Computed values

We ran optB88-vdW//rev-vdW-DF2 on the reaction (CH3)2NNH2* → N(CH3)2* + NH2* on Ru(0001) precovered with 1.9 (MeCp) per nm² (1.59 nm² cell) (remark: the same calculation in rev-vdW-DF2 missed its lab check on clean surfaces' barriers; the clean surface's cell may differ in width) and found that its energy of the transition state less that on the clean surface, both relative to the gas is 0.46 eV. When the reaction Ir(C2H4)2(acac)* → Ir(C2H4)(acac)* + C2H4* on Ir(111) precovered with 5.0 C2H5 per nm² (1.61 nm² cell, acac: acetylacetonate) is calculated with rev-vdW-DF2 (remark: this method missed its lab check on clean surfaces' barriers; DFT didn't follow the whole path; it binds differently on the clean surface; the clean surface's value is doubtful), the energy of the transition state less that on the clean surface, both relative to the gas is 3.27 eV. We ran optB88-vdW//rev-vdW-DF2 on the reaction Cu(P(CH3)3)(acac)* → Cu(P(CH3)3)* + acac* on Al-terminated θ-CuAl2(001) precovered with 5.5 CH3 per nm² (1.83 nm² cell, acac: acetylacetonate) (remark: the same calculation in rev-vdW-DF2 missed its lab check on clean surfaces' barriers; the surface itself rearranges; the layer rearranges into a higher form than its reference, and a lower one may exist; only an estimate, as no saddle converged; the clean surface's value is doubtful) and found that its energy of the transition state less that on the clean surface, both relative to the gas is 0.67 eV. When the reaction AlH(CH3)2* → AlH(CH3)* + CH3* on Al-terminated Al3Ti(110) precovered with 17.1 Al per nm² (1.4 nm² cell) is calculated with RPBE//rev-vdW-DF2 (remark: the barrier may be too high, as the path starts above the reactants' lowest state; the clean surface's value is doubtful), the energy of the transition state less that on the clean surface, both relative to the gas is 0.62 eV. When the reaction MoH2Cp2* → MoH2(Cp)* + (Cp)* on Mo(110) precovered with 1.1 (Cp) per nm² (lateral cell area: 1.75 nm²) is calculated with r2SCAN+rVV10//rev-vdW-DF2 (remark: the same calculation in rev-vdW-DF2 missed its lab check on clean surfaces' barriers; the clean surface was searched harder than the layer), the energy of the transition state less that on the clean surface, both relative to the gas is 0.23 eV. We ran r2SCAN+rVV10//rev-vdW-DF2 on the surface reaction SiH2I2* → SiHI2* + H* over PtSi(011), Si-terminated, axes b < a < c, with a preadsorbed Si density of 15.8 per nm² (lateral cell area: 1.58 nm²) (remark: the same calculation in rev-vdW-DF2 missed its lab check on clean surfaces' barriers; the search may have missed a lower arrangement of the layer; it binds differently on the clean surface) and found that its energy of the transition state less that on the clean surface, both relative to the gas is 0.19 eV. We ran rev-vdW-DF2 on the reaction TiBr4* → TiBr3* + Br* on Al-terminated γ-TiAl(110) precovered with 6.6 C2H5 per nm² (1.37 nm² cell) (remark: this method missed its lab check on clean surfaces' barriers; the barrier may be too high, as the path starts above the reactants' lowest state; the surface itself rearranges; the layer rearranges into a higher form than its reference, and a lower one may exist; may include a further rebuilding of the surface; it binds differently on the clean surface) and found that its energy of the transition state less that on the clean surface, both relative to the gas is 3.49 eV. When the reaction Ni(CH2CHCH2)(Cp)* → Ni(CH2CHCH2)* + (Cp)* on Si-terminated NiSi2(111) precovered with 5.2 CH3 per nm² (lateral cell area: 1.15 nm²) is calculated with r2SCAN+rVV10//rev-vdW-DF2 (remark: the same calculation in rev-vdW-DF2 missed its lab check on clean surfaces' barriers; DFT didn't follow the whole path; the clean surface's value is doubtful; it binds differently on the clean surface), the energy of the transition state less that on the clean surface, both relative to the gas is 1.15 eV. We ran r2SCAN+rVV10//rev-vdW-DF2 on the reaction Si3H8* → SiH3SiH2* + SiH3* on Si-terminated MnP-type RhSi(011) (axes b < a < c) precovered with 4.4 PF3 per nm² (lateral cell area: 1.58 nm²) (remark: the same calculation in rev-vdW-DF2 missed its lab check on clean surfaces' barriers; only an estimate, as no saddle converged; it binds differently on the clean surface; the clean surface's value is doubtful) and found that its energy of the transition state less that on the clean surface, both relative to the gas is 0.68 eV. When AlH(CH3)2* → AlH(CH3)* + CH3* on I-precovered, Al-terminated Al3Ta(110) (5.7 I/nm²) (lateral cell area: 1.4 nm²) is calculated with rev-vdW-DF2 (remark: this method missed its lab check on clean surfaces' barriers; the layer rearranges into a higher form than its reference, and a lower one may exist; only an estimate, as no saddle converged; it binds differently on the clean surface; further bonds break past the saddle), the energy of the transition state less that on the clean surface, both relative to the gas is 0.03 eV. When the reaction Si2Cl6* → 2 SiCl3* on Co/Si-terminated CoSi(100) precovered with 0.6 iPr-dad per nm² (1.56 nm² cell, iPr-dad: 1,4-diisopropyl-1,4-diazabutadiene) is calculated with optB88-vdW//rev-vdW-DF2 (remark: the same calculation in rev-vdW-DF2 missed its lab check on clean surfaces' barriers; the saddle is mainly another motion than the bond's breaking; the clean surface's cell may differ in width; further bonds break past the saddle), the energy of the transition state less that on the clean surface, both relative to the gas is -0.13 eV. When the reaction AlH(CH3)2* → AlH(CH3)* + CH3* on Al/Ni-terminated NiAl(110) precovered with 2.4 dmap per nm² (1.64 nm² cell, dmap: 1-dimethylamino-2-propoxide) is calculated with optB88-vdW//rev-vdW-DF2 (remark: the same calculation in rev-vdW-DF2 missed its lab check on clean surfaces' barriers; the layer has a lower arrangement that the search missed; it binds differently on the clean surface; the clean surface's cell may differ in width), the energy of the transition state less that on the clean surface, both relative to the gas is 0.34 eV. When the reaction SiH3CH3* → SiH2CH3* + H* on Si-terminated tetragonal MoSi2(112) precovered with 5.6 I per nm² (1.24 nm² cell) is calculated with optB88-vdW//rev-vdW-DF2 (remark: the same calculation in rev-vdW-DF2 missed its lab check on clean surfaces' barriers; the barrier may be far too high, as the path may not begin at the reactant's lowest pose; the surface itself rearranges; the layer rearranges into a higher form than its reference, and a lower one may exist; the search may have missed a lower arrangement of the layer; it binds differently on the clean surface), the energy of the transition state less that on the clean surface, both relative to the gas is 0.71 eV. When Rh(acac)(CO)2(a) → Rh(CH3C(O)CHC(CH2)O)(CO)2(a) + H(a) over Rh(111) with 15.9 nm⁻² of preadsorbed Zn (1.57 nm² cell, acac: acetylacetonate) is calculated with r2SCAN+rVV10//rev-vdW-DF2 (remark: the same calculation in rev-vdW-DF2 missed its lab check on clean surfaces' barriers; the slab's lower magnetic state isn't used; it binds differently on the clean surface), the energy of the transition state less that on the clean surface, both relative to the gas is 3.72 eV. We ran optB88-vdW//rev-vdW-DF2 on the decomposition of SiH3CH3* to CH3* + SiH3* on PF3-covered Ni/Si-terminated NiSi(111) at 2.6 PF3/nm² (lateral cell area: 1.16 nm²) (remark: the same calculation in rev-vdW-DF2 missed its lab check on clean surfaces' barriers; the clean surface was searched harder than the layer) and found that its energy of the transition state less that on the clean surface, both relative to the gas is 0.13 eV. We ran RPBE//rev-vdW-DF2 on the reaction AlCl3* → AlCl2* + Cl* on Al-terminated RuAl(100) precovered with 1.9 tmm per nm² (1.07 nm² cell, tmm: trimethylenemethane) (remark: the saddle has no imaginary mode on a rigid slab; the saddle is mainly another motion than the bond's breaking; the clean surface's value is doubtful) and found that its energy of the transition state less that on the clean surface, both relative to the gas is 1.10 eV.